Calculated properties

orthorhombic AlB2P3 (Cmcm, #63) by revTPSS -> theoretical band gap 0.62 eV
wolframite-type zinc tungstate, +1% biaxial strain in the (001) plane by MACE-MPA-0 (machine-learned potential) -> energy relative to the unstrained structure 1.385 meV per atom, mean biaxial stress (tension positive) 1.843 GPa